Simulation summary

TM run on TiW2NbO8 (Imm2) (remark: doubtful: it includes the strain energy of another functional's geometry) finished: formation energy = -2.32 eV/atom
GGA-PBEsol run on Mn2Ge (P-62m) (remark: without LO-TO splitting) finished: highest zone-center phonon = 330 cm-1
HSE run on CrHf2Si2 (P4/mbm, tetragonal), Cu_Cr center, 1 in 6 finished: density of states within about 0.4 eV of the Fermi level = 0.293 states/eV per atom
r²SCAN run on Mn2Fe3Al4 (P-3m1), (10-10) surface, 7.1 Å film (remark: doubtful: it includes the strain energy of another functional's geometry) finished: surface energy = 1.90 J/m2
PET-MAD-S 1.6+D3(BJ) (machine-learned potential) run on BrPoRh (C2/m, monoclinic) finished: bulk modulus = 37 GPa
PET-OMat-S (machine-learned potential) run on CoH6K2Mg (P-3, trigonal), H_i^0 center, 30-atom cell, from the pure elements finished: formation energy = -0.26 eV
GGA-PBEsol run on VRu2Ga (Fm-3m), Mn substituting for Ru, 1 in 16 finished: density of states within about 0.4 eV of the Fermi level = 0.386 states/eV per atom
r²SCAN run on LaNi4Ti7 (Cm, monoclinic), close pair finished: shortest distance between the two La atoms = 3.176 Å
HSE run on Ag2Br6Mo, Ag_Mo^0 center in a sheet, 36-atom cell, from the pure elements (remark: doubtful: it includes the strain energy of another functional's geometry) finished: formation energy = 3.29 eV
GGA-PBEsol run on ordered Si0.5Ge0.2Sn0.3 (Imm2, orthorhombic) finished: density of states within about 0.4 eV of the Fermi level = 0.070 states/eV per atom
HSE run on InSr2 (P31m, trigonal), Mg_In center (6-fold site), 1 in 9 (remark: doubtful: it relaxed to a cell whose proportions differ from the given one's by over 8%) finished: density of states within about 0.4 eV of the Fermi level = 0.741 states/eV per atom
BEEF-vdW run on CuInHfSe4 (Imma), neutral Se vacancy (next to 1 Cu, 1 Hf and 2 In), 28-atom cell, from the pure elements finished: formation energy = 2.17 eV
r²SCAN+rVV10 run on S3Zr (P21/m, monoclinic), Fe_S center (site 1 of 3), 4.17% Fe finished: calculated widest gap near the Fermi level = 0.706 eV, calculated gap between filled and empty levels = 0.706 eV [measured: undoped S3Zr (monoclinic, P21/m): optical gap 2.17 eV (single crystal, optical transmission)]
GGA-PBEsol run on CdK2O2(010) surface (Pbcn, orthorhombic), 6.1 Å film (remark: doubtful: the cells may differ in a second way, such as a distortion that only some of them made, so their differences needn't come from the stated change) finished: ionization potential = 2.59 eV
r²SCAN run on Al2MgPt4Y (R-3m, rhombohedral) finished: calculated band gap = 0.00 eV
BEEF-vdW run on HfS8SnTiZr (P2/m, monoclinic) finished: formation energy = -1.22 eV/atom
HSE run on Co2GaAl, (110) film, about 8 Å thick, with In for the outermost Al (remark: doubtful) finished: density of states within about 0.2 eV of the Fermi level = 0.314 states/eV per atom
rVV10 run on GaBNP (C2/m), sheet, 5 layers finished: calculated smallest direct gap = 1.770 eV
rVV10 run on GeScTe3 (P21/m, monoclinic) finished: volume = 30.8 Å³/atom
TASK run on ordered In0.5Ga0.5S(010) surface (P21/m, monoclinic), 11.0 Å film finished: ionization potential = 5.06 eV
HSE run on BiNbO4(001) surface (I41/a, tetragonal), 8.4 Å film finished: ionization potential = 7.89 eV
r²SCAN run on KO6ScTi2(001) surface (C2/c, monoclinic), 5.9 Å film finished: electron affinity = 2.07 eV
r²SCAN+D3(BJ)-ATM run on LaS2 (Pnma), (100) surface, 8.0 Å film finished: ionization potential = 6.11 eV
PET-OMAD-S+D3(BJ) (machine-learned potential) run on GaAl2AsSb2 (I-4m2) finished: formation energy = -0.13 eV/atom
r²SCAN-L run on C15 Co2Nb (Fd-3m, cubic) finished: density of states within about 0.4 eV of the Fermi level = 1.534 states/eV per atom
GGA-PBEsol run on AgInTe3Zn (Cm, monoclinic) (remark: without LO-TO splitting) finished: highest zone-center phonon = 188 cm-1
HSE run on NiPt2Y3 (P21/m, monoclinic) finished: density of states within about 0.4 eV of the Fermi level = 0.531 states/eV per atom
GGA-PBEsol run on Mg2PdSc(110) surface (F-43m, cubic), 4.7 Å film finished: surface energy = 1.04 J/m2
GGA-PBEsol run on PdAu4Ag4 (I4/mmm), (100) surface, 8.6 Å film (remark: doubtful) finished: density of states within about 0.2 eV of the Fermi level = 0.363 states/eV per atom
GGA-PBEsol run on Ca2LaNbO6 (Pc, monoclinic), P_O center (site 6 of 6), 1 in 24 finished: net spin moment of the cell = 1 μB, largest spin moment on one atom = 0.410 μB
HSE run on ordered AlP0.75As0.25 (Amm2, orthorhombic), P_Al^0 center (site 1 of 5), 32-atom cell, from the pure elements (remark: doubtful: it includes the strain energy of another functional's geometry) finished: formation energy = 3.62 eV
PET-OMAD-S (machine-learned potential) run on PtCu6 (R-3) finished: elastic constant C44 = 38.80 GPa, Poisson's ratio (Hill average) = 0.366, longitudinal speed of sound in a polycrystal = 4.433 km/s, transverse speed of sound in a polycrystal = 2.039 km/s, elastic Debye temperature = 299.3 K